{"formula": "NiCp2 adsorbed on Al-terminated Ni2Al3(10-11)", "xc": "rev-vdW-DF2", "remark": "this method missed its lab check on binding energies", "free energy of adsorption with harmonic vibrational contributions at 200 °C and 10 Pa [eV]": -0.51, "free energy of adsorption with harmonic vibrational contributions at 300 °C and 10 Pa [eV]": -0.22, "free energy of adsorption with harmonic vibrational contributions at 400 °C and 10 Pa [eV]": 0.07}
{"formula": "nitrided SiO2 on Si(001)", "case": "Si atom (bonded to 1 O at 1.64 Å and 3 Si at 2.35 to 2.41 Å; bonded to the added O; 1.3 Å into the Si from the interface) at a Si dangling bond (backed by three Si) with added OH (charge 0; 0.1 Å into the Si from the interface) in a stack", "xc": "HSE06 ΔSCF", "remark": "atoms' shifts narrowly missed their lab check; one small model of the interface; the frozen core made Si's shifts 12% too large in test molecules", "Si 2p binding energy minus its mean over interior atoms of the silicon without the defect [eV]": 0.77}
{"formula": "AlN (10-10) surface, NH2:Al = 1:1 and H:N = 1:1 in the top layer, NH2 on Al and H on N", "case": "reaction N-AlMe2* + NH2 → N-AlMe(NH2)* + Me (ligand's substitution by a radical; following N-H* + AlMe3 → N-AlMe2* + CH4; the grafted Al is bonded to one N and one NH2 of the surface), 0.93 nm² supercell", "xc": "r²SCAN+rVV10", "formed Al-N bond length in the final state (FS) [Å]": 1.84}
{"formula": "MoP", "sg": "P-6m2", "case": "vacancy-mediated migration of gold, P-site substitutional–vacancy pair, vacancy also on the P site", "xc": "DFT-r2SCAN", "QB(Au, TS) from Bader charge analysis [e]": -0.82, "μ(Au) at the transition state [μB]": 0, "transition-state relaxation volume [Å^3]": 5.4, "nearest gold-molybdenum distance at the transition state [Å]": 2.57, "nearest gold-phosphorus distance at the transition state [Å]": 3.15}
{"formula": "polar orthorhombic (Pca21) HfO2 with Y on 12.5% of the cation sites and compensating vacancies on 3.12% of the O sites", "case": "(001) epitaxial film, biaxial strain of -2%, alloy modelled by one Hf28Y4O62 SQS, spatially uniform switching via a tetragonal structure", "xc": "HSE06 on r²SCAN+rVV10 geometries", "remark": "not checked against measurements", "ferroelectric switching barrier [meV per formula unit]": 37.8}
{"formula": "a-GaZnO (Ga:Zn = 5:1)", "case": "Zn atom (bonded to 4 O at 1.91 to 2.04 Å), defect-free quenched configuration #4", "xc": "LAK on r²SCAN geometries", "remark": "such values missed their lab check; a learned potential made the glass", "nuclear quadrupole coupling constant C_Q of ⁶⁷Zn [MHz]": 38.1}
{"formula": "vacancy-compensated In-doped zinc-blende Zn0.67Mg0.33O (In on 4.17% and vacancies on 2.08% of cation sites)", "case": "0 GPa, Zn29Mg16In2O48 quasirandom supercell, single configuration", "xc": "r²SCAN+rVV10", "Bader charge of Zn (average) [e]": 1.27, "Bader charge of Mg (average) [e]": 1.73, "Bader charge of In (average) [e]": 1.81, "Bader charge of O (average) [e]": -1.42}
{"formula": "amorphous In2O3", "case": "O atom (bonded to 3 In; 3.26 Å from the defect) at interstitial H (charge -1; as a hydroxyl; nearest metals In at 2.5 Å, In at 2.6 Å, In at 2.8 Å, In at 2.9 Å and In at 3.3 Å)", "xc": "DFT-r2SCAN", "remark": "not checked against measurements; a learned potential made the glass; it may ionize in a larger cell; metals trap two of the electrons, and in HSE06 such forms are almost never as stable as charge +1; without the cell's charged background, about 0.2 eV higher per unit of positive charge; with the core hole its sign may differ", "initial-state ΔBE(O 1s) vs. the O mean in the defect-free film [eV]": -0.18, "O 1s BE shift (initial state only, same atom, defective minus pristine) [eV]": -0.17}
{"formula": "the reaction O3* → O2* + O* on Ir(211) precovered with 9.1 O per nm²", "case": "1.09 nm² cell", "xc": "harmonic transition-state theory on r²SCAN+rVV10//rev-vdW-DF2", "remark": "the same calculation in rev-vdW-DF2 missed its lab check on clean surfaces' barriers; the layer has a lower arrangement that the search missed; the layer rearranges into a higher form than its reference, and a lower one may exist; the search may have missed a lower arrangement of the layer; any barrier to entering the layer is left out; no saddle, as the path falls straight to the products", "decadic logarithm of the reactive sticking coefficient at 300 °C in the absence of blocking by the layer": 0.0}
{"formula": "interstitially incorporated C close to where the SiO2 film meets the 4H-SiC(11-20) substrate", "case": "bonded to 1 C + 2 Si at q = +2 and 1 C + 3 Si at q = -2, 4H-SiC, 6.3 Å from interface 2", "xc": "TASK", "remark": "one site in one model; the same calculation in HSE06 missed its lab check", "effective Hubbard correlation energy U of the defect at charge +1 [eV]": 0.52, "effective Hubbard correlation energy U of the defect at charge 0 [eV]": 0.69, "effective Hubbard correlation energy U of the defect at charge -1 [eV]": 0.42}
{"formula": "uncovered Co(0001) surface", "case": "etch step CF4(g) → CF3 (near the surface, with no covalent bond to it) + F (on 3 Co) (CF4 breaking its C-F bond), 0.84 nm² supercell", "xc": "RPBE//r²SCAN+rVV10", "remark": "not checked against measurements", "energy of adsorption before the reaction step (negative if bound) [eV]": 0.15, "product energy with respect to the separated reactants [eV]": 1.52}
{"formula": "amorphous In-Ga oxide (In:Ga = 1:5)", "case": "Ga atom (neighbours O at 1.80, 1.85 and 1.86 Å; H at 1.68 Å; nearest metal Ga at 3.08 Å; 1.68 Å from the defect) at an O vacancy holding two H (charge 0; as two H on metals; the missing O was bonded to 3 Ga; nearest metals Ga at 1.9 Å, Ga at 2.0 Å, Ga at 2.1 Å, Ga at 3.7 Å and Ga at 3.9 Å)", "xc": "HSE06 ΔSCF on r²SCAN geometries", "remark": "not checked against measurements; a learned potential made the glass", "gallium 2p core-level binding energy minus its mean value in the film without defects [eV]": 0.29}
{"formula": "amorphous InGaZnO_x (In/Ga/Zn molar ratio 3/1/1)", "case": "O atom (bonded to 1 In and 2 Zn; 3.64 Å from the defect) at interstitial H (charge -1; as a hydroxyl; nearest metals Zn at 2.4 Å, In at 2.6 Å, Ga at 2.6 Å, In at 2.7 Å and In at 2.9 Å)", "xc": "DFT-r2SCAN", "remark": "such values missed their lab check; a learned potential made the glass; metals trap two of the electrons, and in HSE06 such forms are almost never as stable as charge +1; includes a lasting rearrangement of the glass", "oxygen-17 quadrupolar coupling C_Q [MHz]": 3.99, "EFG tensor asymmetry": 0.44}
{"formula": "carbon on the oxygen site with added hydrogen near the interface of a-HfO2 on a-InGaZn4O7", "case": "3.7 Å into the a-InGaZn4O7 from interface 1", "xc": "HISS", "remark": "one site in one model; includes a wider rearrangement of the stack; the passivant doesn't stay bonded at the defect; an unsure charge correction; not checked against measurements", "energy required to remove the H atom to a free neutral atom at fixed defect charge +5 [eV]": 8.14}
{"formula": "an O vacancy near the interface of Al2O3 on Ge(001)", "case": "6.0 Å into the amorphous Al2O3 from interface 2, the lower (001) face of Ge against Al2O3, at a site bonded to 3 Al", "xc": "HISS", "remark": "one site in one model; shallow levels aren't counted; includes a wider rearrangement of the stack; a lower structure may be missing", "stable charge state throughout the Ge band gap [e]": 2}
{"formula": "SiH2Cl adsorbed on Si-terminated NiSi2(111) precovered with 9.5 Cl per nm²", "case": "1.15 nm² cell", "xc": "RPBE//rev-vdW-DF2", "remark": "the same calculation in rev-vdW-DF2 missed its lab check on clean surfaces; the surface itself rearranges; the layer rearranges into a higher form than its reference, and a lower one may exist", "reaction energy to form it from the gases SiH4, HCl and H2 [eV]": 1.07, "shift in adsorption energy vs. the clean surface (positive if weaker) [eV]": 2.03}
{"formula": "4H-SiC(0001) with one OH on every top-layer Si atom", "case": "ordered monolayer of the silanetriol C11H24O3Si (O-H* + R-Si(OH)3 → O-Si(OH)2R* + H2O, R = undec-10-enyl)", "xc": "r²SCAN+rVV10 on rev-vdW-DF2 geometries", "remark": "not checked against measurements; on the hexagonally stacked one of this polytype's two terraces; the silanes aren't cross-linked; a small difference, which magnifies errors", "grafting energy per additional molecule between grafting densities of 3.49 and 4.07 nm⁻² (negative = favourable) [eV]": -1.6, "grafting energy per additional molecule between grafting densities of 4.07 and 4.88 nm⁻² (negative = favourable) [eV]": 1.9}
{"formula": "Al3Zr", "sg": "I4/mmm", "case": "freestanding (110) thin film (t = 1.27 nm), D0_23, 9-layer slab, both surfaces Al-terminated, T = 300 K, transport along [1-1-1]", "xc": "DFT-r2SCAN", "remark": "not checked against measurements", "ballistic conductance per unit width G/W [G₀/nm]": 4.85, "conductance per unit cross-section in the ballistic limit [×10¹⁵ S/m²]": 0.296, "per-area ballistic conductance ratio (G/A)/(G/A)_bulk": 0.944, "σ/σ_bulk in the constant relaxation time approximation with τ = τ_bulk": 0.837}
{"formula": "amorphous Ga-Zn oxide (Ga:Zn = 1:5)", "case": "Ga atom (neighbours O at 1.83, 1.83 and 1.85 Å; H at 1.61 Å; nearest metal Zn at 2.89 Å; 1.61 Å from the defect) at an O vacancy holding two H (charge +2; as one H on metal and a hydroxyl; the missing O was bonded to 1 Ga and 3 Zn; nearest metals Ga at 1.8 Å, Zn at 1.9 Å, Zn at 2.5 Å, Ga at 3.2 Å and Zn at 3.2 Å)", "xc": "DFT-r2SCAN", "remark": "not checked against measurements; a learned potential made the glass; without the cell's charged background, about 0.2 eV higher per unit of positive charge; with the core hole its sign may differ", "initial-state ΔBE(Ga 1s) vs. the Ga mean in the defect-free film [eV]": 0.53, "Ga 1s BE shift (initial state only, same atom, defective minus pristine) [eV]": 0.29}
{"formula": "rock-salt MgO", "case": "titanium-for-magnesium substitution next to a fluorine-for-oxygen substitution, charge +1, spin 1, about C4v symmetry, nucleus: O with 5 Mg at 2.09 to 2.14 Å and 1 Ti at 2.13 Å, 2.13 Å from the atom with the most spin, mean of 4 alike", "xc": "r²SCAN on HSE06 geometries", "CQ(¹⁷O) [MHz]": 0.40, "local spin population from Voronoi analysis [electrons]": 0.035}
{"formula": "Ni3Si", "sg": "Pm-3m", "case": "Ar migration by the interstitial mechanism, at rest Ar takes a site of Si and pushes that atom out, at the highest saddle for diffusion in three dimensions, Ar next to 9 Ni and 4 Si, host Ni displaced off the lattice sites", "xc": "DFT-r2SCAN", "Bader charge on Ar [e]": -0.20, "QTAIM atomic basin volume of Ar [Å^3]": 12.8}
{"formula": "monoclinic HfO2 (P21/c) alloyed with Ti at 6.25% of the metal sites", "case": "in-plane lattice fixed to the polar phase's (001) plane at 0% biaxial strain, most stable orientation of this phase, one Hf30Ti2O64 special quasirandom structure", "xc": "r²SCAN+rVV10", "remark": "not checked against measurements", "ΔE vs. polar Pca21 film [meV per formula unit]": -42.0}
{"formula": "luzonite Ga3AlAs4", "sg": "P-43m", "case": "chromium-for-aluminum substitution, ordered structure, atoms exchanged with the bulk elements", "xc": "r²SCAN with HSE06 band edges", "remark": "not checked against measurements", "formation energy ΔEf with the Fermi level at the center of the bandgap [eV]": 1.87, "most stable charge state with the Fermi level at midgap [e]": 0.00}
{"formula": "clean β-Si3N4(0001) surface", "case": "As atom (bonded to 3 H, and to Si of the surface) of intact adsorbed AsH3, areal coverage of 0.67 per square nanometer", "xc": "r²SCAN+rVV10", "remark": "the surface is metastable, as it has a lower form; at best metastable, as a reacted form is lower", "min. As-H bond distance [Å]": 1.48, "d_max(As–H) [Å]": 1.51, "length of the As-Si bond to the substrate [Å]": 2.43, "height h above the top non-H atom of the adsorbate-free slab [Å]": 1.6}